First-principles data

ZnSe (zinc selenide), vacant zinc site (Va_Zn), net spin moment: 0 μB for charge 0, 1 μB for charge -1, metastable defect configuration for charge -1 by HISS (remark: this method missed its lab check) => acceptor level (0/-1) above Ev 0.81 eV, acceptor level (0/-1) below Ec 2.05 eV
reaction TiF4(g) + 11/4 Si3H8(g) → TiSi2(s) + 1/2 SiF2(g) + 3 SiH3F(g) + H2(g) + 11/4 SiH4(g) by ωB97M(2) with measured sublimation enthalpies and rev-vdW-DF2's formation energy of the solid (remark: the same calculation in ωB97M-V missed its lab check) => enthalpy of reaction at 298 K -1.82 eV
monoclinic InGaZnO4 (IGZO) (P2/m), gallium antisite on the zinc site paired with a vacant indium site (Ga_Zn–Va_In), cation-ordered model, 6-fold O-coordinated In site, mean neighbour distance 2.19 Å, spin moment 2 μB at charge 0 and 1 μB at charge -1 by HISS + one-dimensional multiphonon theory with HSE06 coupling (remark: one charge is never the lowest (negative U); the same atoms are lower as another defect; from an extrapolated curve; such values missed their lab check badly, and real capture can be far faster) => direct multiphonon-emission cross section for conduction-band electron capture at 300 K, q = 0 1.5e-18 cm²
clean Cu(110), ordered monolayer of the phosphonic acid C10H6F17O3P (R-PO(OH)2 → RPO3H* + ½ H2, R = 1H,1H,2H,2H-perfluorodecyl), Γ = 3.72 molecules nm⁻², 2/cell by rev-vdW-DF2 => no. of gauche bonds in tails 0 per cell, mean count of surface attachment bonds 3 per molecule, average O–Cu bond length (molecule–surface) 2.07 Å
GaN (gallium nitride), manganese substituting for gallium paired with the beryllium interstitial (Mn_Ga–Be_i), most stable configuration of each charge state by HSE06 (remark: not checked against measurements) => ΔE_form at ε_vol = -1.5% (hydrostatic), q = +1, EF at VBM 165 meV, ΔE_form at ε_vol = +1.5% (hydrostatic), q = +1, EF at VBM -162 meV, strain-induced shift in formation energy under -2% in-plane biaxial strain on (001), q = +1, EF = E_VBM 239 meV, strain-induced shift in formation energy under +2% in-plane biaxial strain on (001), q = +1, EF = E_VBM -123 meV, strain-induced shift in formation energy for the lowest-energy defect orientation, uniaxial stress along [100], -1% strain, q = +1, EF = E_VBM 62 meV, strain-induced shift in formation energy for the lowest-energy defect orientation, uniaxial stress along [100], +1% strain, q = +1, EF = E_VBM -16 meV
amorphous GeSe network, reaction Ge-Se + HCl → Ge-Cl + H-Se of one molecule with one Ge-Se bond, single typical site: bond length 2.4 Å, Ge under attack with 4 Se neighbors, departing Se with 2 Ge neighbors and a bond angle of 98° by PBE0-D3(BJ) on r2SCAN+rVV10 geometries (remark: a learned potential made the glass) => calculated Γ-point band gap of the cell before the molecule is introduced 1.92 eV, calculated zone-centre energy gap of the cell before the neighbouring molecule reacts 2.01 eV, calculated zone-centre energy gap of the cell at the product geometry 1.78 eV
amorphous 3:2:1 indium-gallium-zinc oxide, O atom (bonded to 2 In, 1 Ga and 1 Zn; 3.98 Å from the defect) at interstitial H (charge +1; as a hydroxyl; nearest metals Ga at 2.4 Å, In at 2.6 Å, Ga at 2.7 Å, Ga at 3.1 Å and Ga at 3.2 Å) by LAK on r2SCAN geometries (remark: such values missed their lab check; a learned potential made the glass; includes a lasting rearrangement of the glass) => C_Q(¹⁷O) 4.52 MHz
CCCC(C)O adsorbed on Al/Cu-terminated η2-CuAl(001) (axes b < c < a) by rev-vdW-DF2 (remark: this method missed its lab check; the surface itself rearranges) => formation energy referenced to gas-phase CH4, H2O and H2 8.81 eV